First-principles data

Crystal & Case & Functional & Remark & Transition level above valence band of amorphous Y2O3 (+2/0) [eV] \\
\hline
V_O defect in the interface region of a-Y2O3 on a-SiO2 & layer: amorphous Y2O3, distance from interface 1: 1.7 Å, bonded atoms: 4 Y & TASK & one site in one model; not converged with the cell's size; a lower structure may be missing; the same calculation in HSE06 missed its lab check & 3.72 \\